| Compound | Case | Theory | Remark | net GPC (Ru, 100 °C) [atoms/nm²] | net GPC (Ru, 200 °C) [atoms/nm²] | net GPC (Ru, 300 °C) [atoms/nm²] | net GPC (Ru, 400 °C) [atoms/nm²] |
|---|---|---|---|---|---|---|---|
| thermal ALD of Ru on Ru(0001) from Ru(C2H5)Cp(CO)2, then CH3CH2OH | doses: 10 Pa for 2 s then 100 Pa for 10 s, with 5 s purges | a mean-field microkinetic model on optB88-vdW//rev-vdW-DF2 (worse than guessing on published processes) | this model missed its lab check; the model has no sink for the precursor's carbon, so any that stays limits growth; no growth of Ru, with solid C favoured; that may be false, as this functional puts deposition too far uphill | 0.00 | 0.00 | 0.00 | 0.00 |